DFT results

Calculations on Pt2PdV (P4/mmm) with rev-vdW-DF2 (remark: doubtful: it includes the strain energy of another functional's geometry) yield an energy of mixing from VPt3 and VPd3 in the Pm-3m structure of -16.56 meV/atom.